First-principles data

| compound | symmetry | system | theory | remark | result |
|---|---|---|---|---|---|
| SrRuAlO6 | P312 | (11-20) surface, 10.0 Å film | DFT-HSE06 | - | maximum local spin moment 1.086 μ_B |
| V₅Ge | #65 | - | DFT-HSE06 | doubtful: it includes the strain energy of another functional's geometry | ΔHf -0.29 eV atom⁻¹ |